DFT results

Zr3TiO8 in I-42m, No. 121 by r²SCAN => magnetic moment 0.00 μB/atom
Mg3HfCu8 in P3m1 by r²SCAN => magnetic moment 0.00 μB/atom
NdNiGe2 in Cmcm by r²SCAN (remark: 4f moments left out) => magnetic moment 0.00 μB/atom
LuPt2Ge in Pnma, No. 62 by r²SCAN => magnetic moment 0.00 μB/atom
lanthanum stannate pyrochlore by r2SCANh => magnetic moment 0.00 μB/atom
SnSiTe3 in P-31m, No. 162 by r2SCAN+rVV10 => magnetic moment 0.00 μB/atom
BaSr4Ca11O16 in I4/mmm, No. 139 by r2SCAN0 => magnetic moment 0.00 μB/atom
RbEr(SeO3)Cl2 in P21/c by r²SCAN (remark: 4f moments left out) => magnetic moment 0.00 μB/atom